Simulation summary

Calculations on a neutral Al-on-Ni antisite in Ir₂CoNiAl₄ (P4/mmm, No. 123) (vs. pure elements, 32 atoms/cell) with r²SCAN yield an E_form of 1.40 eV.

Calculations on a neutral Ru-on-Cu antisite (site 8 of 8) in RuNiCu₈Al₂ (P3m1, No. 156) (vs. pure elements, 36 atoms/cell) with PET-OMat-S (machine-learned potential) yield an E_form of 0.14 eV.

With r²SCAN, we obtain for the neutral Y self-interstitial in CaYZn₄ (Immm, No. 71) (vs. pure elements, 24 atoms/cell) an E_form of 2.18 eV.

Calculations on a neutral Ni-site vacancy in PtPd₄Ni₄ (I4/mmm, No. 139) (vs. pure elements, 27 atoms/cell) with HSE (remark: doubtful: it includes the strain energy of another functional's geometry) yield an E_form of 0.68 eV.

Calculations on a neutral Pd-site vacancy (11-fold site) in Pd₅AuAs (P4/mmm, No. 123) (vs. pure elements, 28 atoms/cell) with GGA-PBEsol yield an E_form of 1.20 eV.

With PET-OMAD-S (machine-learned potential), we obtain for a neutral Mo vacancy (next to 4 Nb and 4 Ta) in TaNb3Mo4 (Pmmm) (32-atom cell, from the pure elements) an E_form of 2.82 eV.

Calculations on a neutral O-site vacancy (site 1 of 3) in zinc(II) oxide (R3m, No. 160) (24-atom supercell, O-rich conditions) with BEEF-vdW (remark: doubtful: it includes the strain energy of another functional's geometry) yield an E_form of 3.46 eV.

With GGA-PBEsol, we obtain for a neutral O vacancy (site 1 of 2) in H3CuZnO3Cl (P21/m) (36-atom cell, from the pure elements) an E_form of 2.49 eV.

With HSE, we obtain for a neutral Al-site vacancy (next to 2 Al) in Ca₅Al₄ (C2/m, No. 12) (36-atom supercell, Al-rich conditions) (remark: doubtful: it includes the strain energy of another functional's geometry) an E_form of 0.85 eV.

Calculations on a neutral La-site vacancy (site 1 of 2) in La₃YSb₄ (Cmmm, No. 65) (vs. pure elements, 32 atoms/cell) with r²SCAN yield an E_form of 6.05 eV.

Calculations on a neutral Te-on-In antisite (6-fold site) in a sheet of BiIn₃Te₆ (vs. pure elements, 40 atoms/cell) with PET-MAD-S 1.6 (machine-learned potential) yield an E_form of 1.56 eV.

Calculations on a neutral Ni vacancy (site 1 of 3) in MoNi7 (P-6m2) (24-atom cell, Mo-rich) with r²SCAN+SOC yield an E_form of 1.44 eV.

Calculations on a neutral Mo-site vacancy in Nb₂MoN₃ (P-6m2, No. 187) (vs. pure elements, 48 atoms/cell) with TM (remark: doubtful: it includes the strain energy of another functional's geometry) yield an E_form of -0.49 eV.

Calculations on a neutral Sb-site vacancy in Sc₃Zr₃MnSb₂ (P-62m, No. 189) (vs. pure elements, 27 atoms/cell) with r²SCAN+rVV10 (remark: doubtful: it includes the strain energy of another functional's geometry) yield an E_form of 4.00 eV.

Calculations on a neutral Ga-site vacancy (site 3 of 3) in Nb₂Ga₃Al₃ (P-4m2, No. 115) (vs. pure elements, 32 atoms/cell) with HSE (remark: doubtful: it includes the strain energy of another functional's geometry) yield an E_form of 2.60 eV.

Calculations on a neutral Sb-on-Ga antisite (5-fold site) in Sr₂Pt₄Ga₃Sb (P-4m2, No. 115) (vs. pure elements, 30 atoms/cell) with GGA-PBEsol yield an E_form of 0.24 eV.